DFT results

aqueous conversion of [FeF3(H2O)3] (octahedral, sextet) to [FeF3(H2O)2] (trigonal bipyramidal, sextet), balanced with H2O(l) by LC-ωPBE-D3(BJ)/SMD//B3LYP-D4 with no outer waters (remark: not checked against measurements) => change in standard Gibbs free energy at 25 °C 2.2 kJ/mol
isolated I⁰–Xe⁰ atom pair, lowest electronic state identified by scalar-relativistic r²SCAN => HOMO energy at 2.4 Å -4.37 eV, HOMO energy at 2.6 Å -5.29 eV, HOMO energy at 2.8 Å -6.05 eV, HOMO energy at 3 Å -6.53 eV, HOMO energy at 3.25 Å -6.63 eV, HOMO energy at 3.5 Å -6.74 eV
ditantalum carbide (space group #164), H at an interstitial site, ground-state configuration, H adjacent to 4 Ta by r²SCAN => shortest hydrogen-tantalum distance 1.85 angstrom, distance between the H atom and the closest Ta site of the perfect lattice 1.78 angstrom
a-InGaZnO (In:Ga:Zn = 3:1:2), H atom (of a hydroxyl; nearest O at 0.987 and 1.75 Å; its O has Zn at 2.01 Å (which has 4 O), Ga at 2.04 Å (5 O), Zn at 2.23 Å (5 O)) at interstitial H (charge +1; as a hydroxyl; nearest metals In at 2.5 Å, Zn at 2.5 Å, Zn at 2.5 Å, Ga at 2.7 Å and Ga at 3.0 Å) by HSE06 on r²SCAN geometries (remark: such values missed their lab check, which had only other elements; a learned potential made the glass) => ²H quadrupole coupling constant C_Q 0.225 MHz, asymmetry ηQ of the quadrupole coupling tensor 0.09
SiBr2I2* → SiBr2I* + I* on the Si-terminated (10-11) surface of hexagonal MoSi2 by harmonic transition-state theory on r²SCAN+rVV10//rev-vdW-DF2 (remark: the same calculation in rev-vdW-DF2 missed its lab check on barriers; the surface itself rearranges; no saddle, as the path falls straight to the products) => log10 of the forward rate constant in s⁻¹ at 200 °C 10.7, log10 of the forward rate constant in s⁻¹ at 300 °C 11.1, log10 of the forward rate constant in s⁻¹ at 400 °C 11.4, log10 of the reverse rate constant in s⁻¹ at 300 °C, per site at unit coverages -3.1, log₁₀ of the surface reaction probability per collision from the gas phase at 300 °C -1.0
hydroxylated anatase TiO2(001) (4.7 terminal OH per nm²) with adsorbed HBr, adsorbed as the whole molecule, 0.78 per square nanometre by RPA@PBEsol//r²SCAN+rVV10 (remark: not checked against measurements; the real surface's reconstruction is left out; at best metastable, as a reacted form is lower in r2SCAN+rVV10) => binding energy to the surface (negative if bound) -0.27 eV
amorphous In-Ga oxide (In:Ga = 3:1), O atom (bonded to 4 In; 3.44 Å from the defect) at an O vacancy (charge +2; the missing O was bonded to 3 In; nearest metals In at 2.3 Å, In at 2.5 Å, In at 2.6 Å, In at 2.6 Å and Ga at 3.5 Å) by r²SCAN (remark: not checked against measurements; a learned potential made the glass; without the cell's charged background, about 0.2 eV higher per unit of positive charge; with the core hole its sign may differ) => initial-state oxygen 1s core-electron binding energy minus its mean value in the film without defects 0.23 eV, O 1s BE shift (initial state only, same atom, defective minus pristine) 0.11 eV
YNiAl4 (space group #63), r2SCAN cell and atomic positions, with b > c > a by r²SCAN + SOC => ballistic-limit conductance per cross-sectional area, current crossing the (001) plane 0.483 ×10¹⁵ S/m², ballistic-limit conductance per cross-sectional area, current crossing the (100) plane 0.540 ×10¹⁵ S/m², ballistic-limit conductance per cross-sectional area, current crossing the (010) plane 0.303 ×10¹⁵ S/m², ballistic-limit conductance per cross-sectional area, current crossing the (110) plane 0.527 ×10¹⁵ S/m², ballistic-limit conductance per cross-sectional area, current crossing the (101) plane 0.531 ×10¹⁵ S/m², ballistic-limit conductance per cross-sectional area, current crossing the (011) plane 0.455 ×10¹⁵ S/m²
amorphous In-Ga oxide (In:Ga = 1:2), O atom (bonded to 1 In and 2 Ga at 1.84 to 2.04 Å), defect-free, quenched sample 1 by r²SCAN (remark: such values missed their lab check; a learned potential made the glass) => oxygen-17 quadrupolar coupling C_Q 4.64 MHz, asymmetry ηQ of the quadrupole coupling tensor 0.31
a vacancy of O beside a vacancy of O in the same plane in free-standing monolayer SnO by HSE (remark: such sites, shapes and spins missed their lab check) => spin magnetic moment per supercell, charge state +2 0.0 μB, spin magnetic moment per supercell, charge state +1 1 μB, spin magnetic moment per supercell, charge state 0 0.0 μB, spin magnetic moment per supercell, charge state -1 1 μB, spin magnetic moment per supercell, charge state -2 0.0 μB
amorphous Ga-Zn oxide (Ga:Zn = 5:1), Ga atom (neighbours O at 1.83, 1.84, 1.85 and 1.86 Å; nearest metal Ga at 3.05 Å; 2.5 Å from the defect) at interstitial H (charge +1; as a hydroxyl; nearest metals Ga at 2.3 Å, Ga at 2.4 Å, Ga at 2.5 Å, Ga at 2.5 Å and Ga at 3.1 Å) by LAK ΔSCF on r²SCAN geometries (remark: not checked against measurements; a learned potential made the glass; without the cell's charged background, about 0.2 eV higher per unit of positive charge) => Ga 2p chemical shift in binding energy, referenced to the average of all Ga sites in the defect-free film 0.37 eV
Si–O bond cleavage in Si(OSiH3)(OH)F-OSiH3 (a cluster model of SiO2) by HF together with H3O⁺ in aqueous solution, 3 more waters included explicitly, 1 mol dm⁻³ etchant with its components already associated, proceeds associatively by ωB97M-V/C-PCM//B3LYP-D4 (remark: this method missed its lab check) => G_rel of the reactant complex (RC) at 25 °C, with the infinitely separated reactants set to zero 38.7 kJ/mol, ΔG‡(TS1) vs. separated reactants (Si–F formation + H transfer, 25 °C) 69.6 kJ/mol, ΔG(INT1, adduct) at 25 °C relative to separated reactants 50.9 kJ/mol, G_rel of the 2nd TS (H transfer, 25 °C, reference: reactants at infinite separation) 47.3 kJ/mol, relative Gibbs energy of the adduct INT2 (25 °C, separated reactants as zero) 33.9 kJ/mol, free energy of the third transition state (Si-O bond breaking) with respect to the isolated reactants at 25 °C 42.2 kJ/mol
S⁺ fragment ion production via e⁻ + WS3 → WS2 + S⁺ + 2e⁻ in the gas phase by ωB97M-V//ωB97X-D3(BJ) (remark: not checked against measurements; a ground state's spin is unsure) => 0 K thermochemical threshold energy 14.99 eV
clean Ru(0001), reaction Si(nBu)(OH)3 → Si(nBu)(OH)2* + OH* (Si(nBu)(OH)3 = butyltrihydroxysilane), supercell area of 1.01 nm² by RPBE//r²SCAN+rVV10 (remark: r2SCAN+rVV10 missed its lab check on barriers) => energy barrier with respect to the adsorbed state 0.63 eV, ETS relative to the separated reactants 0.87 eV
a-InGaZnO (In:Ga:Zn = 4:2:3), Zn atom (with a share of the trapped electrons; neighbours O at 1.93, 1.95 and 2.08 Å; nearest metal Ga at 2.53 Å; 1.68 Å from the defect) at an O vacancy (charge 0; the missing O was bonded to 1 In, 1 Ga and 1 Zn; nearest metals Ga at 1.6 Å, Zn at 1.7 Å, In at 2.3 Å, In at 3.0 Å and Zn at 3.1 Å) by r²SCAN (remark: not checked against measurements; a learned potential made the glass; with the core hole its sign may differ) => initial-state zinc 1s core-electron binding energy minus its mean value in the film without defects 0.49 eV, Zn 1s BE shift (initial state only, same atom, defective minus pristine) 0.73 eV
hydroxylated monoclinic ZrO2(-111), with 4.5 bridging OH per nm², surface Zr atom (bonded to 7 O; 1.6 Å below the adsorbate-free surface's top heavy atom) beside reacted H2O2 (split into HO2 (on Zr) and H (on O)), coverage 0.75 per nm² by PBEsol ΔSCF on r²SCAN+rVV10 geometries (remark: its lab check passed, but had no case like this; its calibration, in a metal, may not carry over; other products may be lower; less sure for a transition metal in a compound) => Zr 3d5/2 XPS peak position on a binding-energy scale zeroed at the adsorbate-free surface's vacuum level and calibrated with one measured line 185.62 eV
titanium disilicide (space group #70), C randomly substituted for Si, c = 2.9/100 per lattice site, or 4% relative to Si sites only by r²SCAN on PBEsol geometries => DOS at EF 0.35 states/(eV atom)
diamond cubic elemental silicon (space group #227), defect pair of Co at an interstitial site and a substitutional B impurity, charge 0, spin 1, about C3v symmetry, nucleus: Si with 4 Si at 2.36 to 2.39 Å and 1 Co at 2.79 Å, 2.79 Å from the atom with the most spin, mean of 3 alike by HSE => site spin magnetisation (Voronoi-cell integration) -0.002 electrons, integrated s spin density inside the atomic PAW sphere 0.002 electrons, Np↑ − Np↓ in the atom's PAW sphere -0.004 electrons, d-projected spin magnetization within the atom's PAW sphere 0.002 electrons
BaRh3Pb6 (space group #63), r2SCAN cell and atomic positions, with b > a > c by PBEsol + Boltzmann transport with a constant mean free path (remark: not checked against measurements) => transverse Lorentz-force magnetoresistance Δρ/ρ (mean over three axes, B × MFP = 100 T nm) 4.6 %, transverse Lorentz-force magnetoresistance Δρ/ρ (mean over three axes, B × MFP = 1000 T nm) 110 %, longitudinal orbital MR (three-axis average, field × mean free path = 100 T nm) 2.1 %, longitudinal orbital MR (three-axis average, field × mean free path = 1000 T nm) 25 %
Mo (space group Im-3m), free-standing 0.16 nm thick (100) film, 1 atomic layer, 300 K, current along [001] by RPBE on rescaled r²SCAN geometries (remark: not checked against measurements; the relaxation wasn't fully converged) => ballistic electrical conductance per unit width with a rigid -0.2 eV shift of the Fermi level 4.17 G₀/nm, ballistic electrical conductance per unit width with a rigid -0.1 eV shift of the Fermi level 3.72 G₀/nm, ballistic electrical conductance per unit width with a rigid +0.1 eV shift of the Fermi level 3.49 G₀/nm, ballistic electrical conductance per unit width with a rigid +0.2 eV shift of the Fermi level 4.09 G₀/nm
C(0001) (graphite), one impact of a neutral 48 eV Ar atom, incident along the normal, aimed at a point 0.1 Å from the highest C atom, on a line that passes 0.10 Å from C at the top and 1.36 Å from C at the top, slab at 0 K, depths below the host's highest atom, negative above it by r²SCAN molecular dynamics (remark: one trajectory, not a mean) => potential energy change at 0.9 fs -0.03 eV, potential energy change at 5.1 fs 0.20 eV, potential energy change at 9.4 fs 2.29 eV, potential energy change at 14 fs 11.07 eV, potential energy change at 18.3 fs 21.99 eV, potential energy change at 20.5 fs 21.96 eV
InGaZnO4 (space group P2/m), Hf on In's site next to Li on Zn's site, with its cations ordered, in its lowest form at each charge by HSE (remark: the pair may not be bound; the supercell may bias an open shell's anisotropy; not checked against measurements) => ΔE_form at ε_vol = -1.5% (hydrostatic), q = +2, EF at VBM 46 meV, ΔE_form at ε_vol = +1.5% (hydrostatic), q = +2, EF at VBM -55 meV, formation energy at -2% (001) biaxial strain relative to the unstrained crystal, charge state +2, Fermi level at the valence band maximum -183 meV, change in defect formation energy at -1% strain under uniaxial stress along [100], charge state +2, Fermi level at the VBM 1 meV, change in defect formation energy at +1% strain under uniaxial stress along [100], charge state +2, Fermi level at the VBM -3 meV
gas-phase ion-pair formation e⁻ + CoCp(C2H4)2 → CoCp(C2H4)⁻ + C2H4⁺ + e⁻ by r²SCAN-D4//ωB97X-D3(BJ) (remark: not checked against measurements; the double hybrid and the other functionals disagree) => 0 K thermochemical threshold energy 10.50 eV
amorphous In-Ga-Zn oxide (In:Ga:Zn = 1:1:2), O atom (bonded to 3 In and 1 Zn at 2.05 to 2.51 Å), defect-free, quenched sample 1 by r²SCAN with semicore states (remark: such values missed their lab check; a learned potential made the glass) => oxygen-17 quadrupolar coupling C_Q 3.33 MHz
Pt(111), with a quarter layer of O in fcc hollows (2×2), reaction Ru(dmbd)(CO)3 → C9H9O3Ru* + H* (dissociative adsorption; dmbd = 2,3-dimethylbutadiene), surface supercell of 1.07 nm² by r²SCAN+rVV10 (remark: its electronic state is in doubt) => Bader charge of the reacting Pt atom at the transition state -0.06 e, Bader charge of the reacting C atom at the transition state -0.07 e, Bader charge of the reacting H atom at the transition state 0.03 e
atomic Cl adsorbed on Ni-terminated δ-Ni2Si(100) (axes b < a < c) by rev-vdW-DF2 => adsorption zero-point energy difference, adsorbed minus free state 0.03 eV, net charge of the adsorbed species by Bader analysis -0.48 e, ΔWF on adsorption, 1.05 nm² per adsorbate 0.28 eV, wavenumber of the stiffest harmonic adsorbate mode 220 cm-1
gas-phase reaction ReO3(NEtMe) → ReO3 + NEtMe by ωB97M-V//PBE0-D3(BJ) (remark: not checked against measurements) => bond dissociation energy at 298 K (as an enthalpy) 340.7 kJ/mol, reaction free energy at 298 K and 1 bar 285 kJ/mol, reaction free energy at 500 K and 1 bar 246 kJ/mol, reaction free energy at 700 K and 1 bar 209 kJ/mol
α-quartz silicon(IV) oxide, defect pair of a P-on-Si substitution and a B-on-Si substitution, charge -1, spin 1/2, about C1 symmetry, nucleus: Si with 4 O at 1.60 to 1.63 Å, 3.13 Å from the atom with the most spin by DD-PBE0 on HSE06 geometries (remark: this charge is never the stable one) => site spin magnetisation (Voronoi-cell integration) 0.008 electrons
gas-phase dissociation GeH3Me → GeH3 + CH3 by r²SCAN-D4//ωB97X-D3(BJ) (remark: not checked against measurements) => bond cleavage energy at 0 K 3.06 eV
a-InGaZnO (In:Ga:Zn = 2:1:1), O atom (bonded to 3 In and 1 Ga; 2.72 Å from the defect) at an O vacancy (charge 0; the missing O was bonded to 1 In and 2 Ga; nearest metals Ga at 1.6 Å, Ga at 1.6 Å, In at 2.1 Å, Zn at 3.2 Å and In at 3.2 Å) by HSE06 on r²SCAN geometries (remark: such values missed their lab check; a learned potential made the glass) => oxygen-17 quadrupolar coupling C_Q -2.61 MHz
O-vacancy defect near the interface between Al2O3 and Si(001), 3.8 Å into the amorphous Al2O3 from interface 2, the lower (001) face of Si against Al2O3, at a site bonded to 3 Al, Fermi level at the VBM of Si, against O2 molecules by HSE (remark: one site in one model; includes a wider rearrangement of the stack; not checked against measurements) => defect formation energy in charge state 0 5.88 eV
clean Ir(111), reaction SiHMe3 → SiMe3* + H* (dissociative adsorption), surface supercell of 1.02 nm² by r²SCAN+rVV10 (remark: this method missed its lab check on barriers; no saddle was found) => barrier height with respect to the start of the path 0.00 eV